Calculated properties

Formula, Space group, System, Theory, Remark, Result
clean Co(0001), -, "surface Co atom (bonded to 9 Co, and to C of the adsorbate; 0.1 Å above the adsorbate-free surface's top heavy atom; one of 3 alike) beside reacted GaEt3 (split into C4H10Ga (on Co) and C2H5 (on Co)), θ = 1.19 nm⁻²", r²SCAN+rVV10, other products may be lower, Co-Co bond length (min) 2.42 angstrom; d_max(Co–Co) 2.51 angstrom; Co–C(ads) bond length 2.17 angstrom
amorphous indium gallium zinc oxide with an atomic ratio of In:Ga:Zn = 4:2:3, -, "Ga atom (bonded to 4 O at 1.81 to 1.90 Å), quenched, defect-free, sample ID 1", HSE06 on r²SCAN geometries, "such values missed their lab check; a learned potential made the glass; the sign means little, as η is near 1", ⁷¹Ga quadrupolar coupling constant C_Q -8.6 MHz
reaction CHF=CF(g) + e⁻ → CHFC⁺(g) + F⁻(g) + e⁻, -, "parent molecule: 1,2-difluorovinyl radical", PBE0-D3(BJ)//ωB97X-D3(BJ), not checked against measurements, thermochemical threshold at 0 K 12.28 eV
gas-phase dissociative electron attachment e⁻ + WCl5(OMe2) → WCl4(OMe2) + Cl⁻, -, -, B2GP-PLYP-D3(BJ)//ωB97X-D3(BJ), not checked against measurements, thermochemical threshold at 0 K -0.64 eV
the gas-phase ligand exchange SiHCl3 + AlCl3 → SiCl4 + AlHCl2, -, -, PBE0-D3(BJ)//ωB97X-D3(BJ), not checked against measurements, enthalpy change from reactants to products at 298 K 57.4 kJ/mol
amorphous InGaZnO4 quenched at 3 K/ps, -, "O atom (bonded to 2 In, 1 Ga and 1 Zn; 3.45 Å from the defect) at an O vacancy holding one H (charge +1; as H on metal; the missing O was bonded to 1 Ga and 3 Zn; nearest metals Ga at 1.8 Å, Zn at 1.9 Å, Zn at 2.9 Å, Zn at 3.1 Å and Ga at 3.3 Å)", HSE06 on r²SCAN geometries, "such values missed their lab check; a learned potential made the glass; includes a lasting rearrangement of the glass; the sign means little, as η is near 1", ¹⁷O C_Q 2.32 MHz
amorphous SiO2 with 4.1 OH per nm², -, "etch step (*O)2SiF2 + HF(g) + NH3(g) → (*O)SiF3 + *OH + NH3(g) (HF breaking the Si-O back bond, with NH3 as the proton's relay; once the site has reacted with 1 HF), at a site where one Si atom starts bonded to F at 1.57, F at 1.58, O at 1.59, O at 1.61 Å, 1.45 nm² cell", ωB97M-V//r²SCAN+rVV10 with a CCSD(T) cluster correction, "r2SCAN+rVV10 missed its lab check on barriers; a higher saddle may lie on the way; one patch of a glass that a learned potential made; one site of one small amorphous model; the surface is metastable, as it has a lower form", "intrinsic barrier from the adsorbed state 0.61 eV; relative energy of the transition state, with the separated reactants as zero -0.95 eV; reverse reaction barrier with an intermediate as the initial state 0.52 eV; overall barrier height with desorption, max(Ej − Ei) for state j after state i 0.99 eV"
bulk Ga2O3, C2/m, etch reaction 1/2 Ga2O3(s) + 3 CH3OH(g) → Ga(OCH3)3(g) + 1.5 H2O(g), r²SCAN+rVV10, -, overall reaction energy per atom removed 2.02 eV
a Si dangling bond (backed by three O) near the interface of SiO2 on Si0.75Ge0.25(001) strained to Si, -, "3.6 Å into the amorphous SiO2 from interface 2, total charge 0, reaction: Si-F + H2O → Si-OH + HF", HISS, one path at one site in one model; the products have a lower arrangement; not checked against measurements, "energy of the reaction end point, taking the isolated charge-neutral passivated site plus H2O(g) as zero 0.58 eV"
amorphous indium gallium zinc oxide with an atomic ratio of In:Ga:Zn = 5:1:3, -, "O atom (bonded to 2 In and 2 Zn; 3.21 Å from the defect) at an O vacancy holding one H (charge -1; as H on metal; the missing O was bonded to 3 In and 1 Zn; nearest metals In at 1.9 Å, Zn at 2.3 Å, In at 2.3 Å, In at 2.5 Å and In at 3.7 Å)", LAK on r²SCAN geometries, "such values missed their lab check; a learned potential made the glass; it may ionize in a larger cell; metals trap two of the electrons, and in HSE06 such forms are almost never as stable as charge +1", ¹⁷O C_Q 2.25 MHz
"dissociative electron ionisation of an isolated RuH4 molecule giving neutral RuH3, H⁺ and 2 outgoing electrons", -, -, CCSD(T)//ωB97X-D3(BJ), not checked against measurements, thermochemical threshold at 0 K 16.59 eV
amorphous Si3N4 with surface densities of 4.3 NH2 and 4.3 NH per nm², -, "reaction RuCpEt(CO)2 → Ru(C5H5)Et(CO)* + CO (RuCpEt(CO)2 = dicarbonyl(cyclopentadienyl)(ethyl)ruthenium) at a full inhibitor layer of acetic acid (bound by AcOH + NH2* → C2H3O2* + NH3; 4.3 per nm²), at a gas pressure of 10 Pa, in a 1.16 nm² simulation cell", transition-state theory on HSE06-D3(BJ)//r²SCAN+rVV10, not checked against measurements; a higher saddle may lie on the way; its edge-sharing tetrahedra may be unusually reactive; no saddle was found; one patch of a glass that a learned potential made; the products lie above the transition state; the slab has a lower form; with estimated vibrations, "base-10 logarithm of the per-site net rate in s⁻¹ at 150 °C, assuming no competing reactions -29.4; base-10 logarithm of the per-site net rate in s⁻¹ at 250 °C, assuming no competing reactions -24.2; base-10 logarithm of the per-site net rate in s⁻¹ at 350 °C, assuming no competing reactions -20.7"